First-principles data

spinel MgGa2O4 [Fd-3m] (+1.5% biaxial strain in the (001) plane) was studied in revPBE, where its energy relative to the unstrained cell equals 2.460 meV/atom and its mean in-plane stress, positive in tension equals 2.374 GPa.

Within DFT (r2SCAN), Sr2MgGe2O7 melilite (+1% uniaxial strain along [001], other dimensions held) is found to have an energy relative to the unstrained cell of 0.457 meV/atom and a uniaxial stress, positive in tension of 1.360 GPa.

Sc2InGaO6 [R3] (+1.2% uniaxial strain along [11-20]) was studied in MACE-MPA-0 (machine-learned potential), where its energy relative to the unstrained cell equals 1.049 meV/atom and its uniaxial stress, positive in tension equals 2.400 GPa.

PdAuSn2 [P-3m1] (+1.5% uniaxial strain along [0001], other dimensions held) was studied in PET-OMat-S (machine-learned potential), where its energy relative to the unstrained cell equals 1.832 meV/atom and its uniaxial stress, positive in tension equals 1.705 GPa.

CeC3O6H3 [R3m] (+2% biaxial strain in the (0001) plane, other dimensions held) was studied in MACE-MPA-0 (machine-learned potential), where its energy relative to the unstrained cell equals 3.842 meV/atom and its mean in-plane stress, positive in tension equals 2.742 GPa.

A freestanding sheet of LaOBiS2 (+1.6% biaxial strain in its plane) was studied in DFT (PBE), where its energy relative to the unstrained cell equals 5.068 meV/atom and its mean in-plane stress, positive in tension equals 3.216 N/m.

A15 Ta3Au [Pm-3n] (+1.5% biaxial strain in the (110) plane) was studied in EAM (force field), where its energy relative to the unstrained cell equals 5.481 meV/atom and its mean in-plane stress, positive in tension equals 3.075 GPa.

Within RPBE, wurtzite MgTe [P63mc] (+4.5% biaxial strain in the (10-10) plane) is found to have an energy relative to the unstrained cell of 21.82 meV/atom and a mean in-plane stress, positive in tension of 2.205 GPa.

Within rev-vdW-DF2, Ge2Ga2Te5 [R3m] (-0.75% biaxial strain in the (0001) plane) is found to have an energy relative to the unstrained cell of 0.951 meV/atom and a mean in-plane stress, positive in tension of -0.645 GPa.

Within DFT (LDA), In2BSbAs2 [Imm2] (-2.25% biaxial strain in the (001) plane, other dimensions held) is found to have an energy relative to the unstrained cell of 12.37 meV/atom and a mean in-plane stress, positive in tension of -3.868 GPa.

Within CHGNet 0.3.0 (machine-learned potential), InP (+1% biaxial strain in the (001) plane) is found to have an energy relative to the unstrained cell of 0.567 meV/atom and a mean in-plane stress, positive in tension of 0.228 GPa.

Within revTPSS, hexagonal CsMgCl3 [P63/mmc] (-4.5% biaxial strain in the (0001) plane, other dimensions held) is found to have an energy relative to the unstrained cell of 14.93 meV/atom and a mean in-plane stress, positive in tension of -2.000 GPa.

Within PBE+D3(BJ), InGaSSe [P-3m1] (+2.4% biaxial strain in the (0001) plane) is found to have an energy relative to the unstrained cell of 7.792 meV/atom and a mean in-plane stress, positive in tension of 2.042 GPa.

GaAl3As4 [Amm2] (-1.2% biaxial strain in the (100) plane) was studied in GFN1-xTB (tight binding), where its energy relative to the unstrained cell equals 2.354 meV/atom and its mean in-plane stress, positive in tension equals -1.408 GPa.

Ga2AlAs3 [I-4m2] (+3% biaxial strain in the (001) plane, other dimensions held) was studied in PET-MAD-S 1.6 (machine-learned potential), where its energy relative to the unstrained cell equals 18.23 meV/atom and its mean in-plane stress, positive in tension equals 4.027 GPa.

Within PET-OMAD-S (machine-learned potential), Ga [I-43d] (+0.5% biaxial strain in the (111) plane) is found to have an energy relative to the unstrained cell of -0.880 meV/atom and a mean in-plane stress, positive in tension of -0.266 GPa.

Within SevenNet-l3i5 (machine-learned potential), RuPtO4 [Cmmm] (+1.5% uniaxial strain along [010]) is found to have an energy relative to the unstrained cell of 2.565 meV/atom and a uniaxial stress, positive in tension of 4.830 GPa.

Within PET-OMat-S (machine-learned potential), YAlO3 [R-3c] (+3% biaxial strain in the (0001) plane) is found to have an energy relative to the unstrained cell of 26.18 meV/atom and a mean in-plane stress, positive in tension of 12.93 GPa.

Within PET-OMAD-S (machine-learned potential), MoB [I41/amd] (-2.4% biaxial strain in the (001) plane, other dimensions held) is found to have an energy relative to the unstrained cell of 26.03 meV/atom and a mean in-plane stress, positive in tension of -18.32 GPa.

Within DFT (LDA), TiSiN2O [P21] (+4.5% biaxial strain in the (001) plane, other dimensions held) is found to have an energy relative to the unstrained cell of 49.60 meV/atom and a mean in-plane stress, positive in tension of 12.79 GPa.

YSc2N3 [C2/m] (+1.5% biaxial strain in the (001) plane) was studied in DFT (LDA), where its energy relative to the unstrained cell equals 7.445 meV/atom and its mean in-plane stress, positive in tension equals 6.474 GPa.

Within SevenNet-l3i5 (machine-learned potential), Pb2GaSbO6 [P4/mmm] (+1.5% uniaxial strain along [110]) is found to have an energy relative to the unstrained cell of 2.036 meV/atom and a uniaxial stress, positive in tension of 3.340 GPa.

Within DFT (PBEsol), Co3Pd [Imm2] (-3% uniaxial strain along [100], other dimensions held) (remark: doubtful) is found to have an energy relative to the unstrained cell of 14.35 meV/atom.

Within DFT (LDA), wurtzite InSb (-1.5% biaxial strain in the (0001) plane, other dimensions held) is found to have an energy relative to the unstrained cell of 5.546 meV/atom and a mean in-plane stress, positive in tension of -1.815 GPa.